DFT results

| crystal | symmetry | theory | result |
|---|---|---|---|
| Cs2NaSbF6 | R-3m | r²SCAN | number of 2p electrons per fluorine atom in filled states 5.7; centre of gravity of the occupied F 2p states with respect to the top of the valence band -3.71 eV |
| orthorhombic HfCrCo | No. 74 | r²SCAN | EFG tensor eigenvalue V_zz for Hf -6.71 ×10²¹ V/m²; EFG asymmetry parameter η at the Hf site 0.44; magnitude of the Hf quadrupole coupling constant 547 MHz; highest pure quadrupole resonance frequency of hafnium 115 MHz; EFG tensor eigenvalue V_zz for Cr 3.27 ×10²¹ V/m²; EFG asymmetry parameter η at the Cr site 0.90 |
| AgScSnSe3 | Cmcm | r²SCAN | first-neighbor distance r(Ag–Se) 2.52 Å; first-neighbor distance r(Sc–Se) 2.71 Å; first-neighbor distance r(Sn–Se) 2.75 Å |
| alpha-FeC2O4·2H2O | - | r2SCAN+U+rVV10 | shear modulus G 15.9 GPa; elastic modulus (E) 41.3 GPa; Poisson ratio (ν) 0.30; ρ_calc 2.52 g/cm3; bulk modulus −V(∂P/∂V) 20.2 GPa; universal anisotropy 6.9 |
| TlMgPuO6 | P42nm | r²SCAN | hole eff. mass (ab plane) 3.7 m_0; c-axis hole mass m_h,c 3.9 m_0 |
| rhombohedral BaPt2Cu | No. 160 | r²SCAN | total DOS at the Fermi energy calculated with SOC 0.62 per eV per atom |
| tetragonal V2PtGe | No. 123 | r²SCAN | mean Bader atomic volume of vanadium 10.7 Å3; mean Bader atomic volume of platinum 20.5 Å3; mean Bader atomic volume of germanium 15.5 Å3 |
| tetragonal MnSnMoO6 | No. 102 | r2SCAN+U | m_e* in the ab plane 1.6 m_0; m_e*[001] 1.3 m_0 |
| tetragonal La2Pd3PtGe4 | No. 115 | r²SCAN | density of states at the Fermi level 0.56 per eV per atom |
| orthorhombic La2GaSe | No. 63 | r2SCAN+rVV10 | stiffness coefficient c44 22.3 GPa; stiffness coefficient c55 68.6 GPa; stiffness coefficient c66 24.4 GPa |
| L10 CoPd | - | r²SCAN | Co 3d projected DOS at the Fermi level (states/eV per Co atom) 0.96; Pd 4d projected DOS at the Fermi level (states/eV per Pd atom) 0.25 |
| orthorhombic CsIOF4 | No. 62 | r²SCAN | formation enthalpy -1.90 eV atom⁻¹ |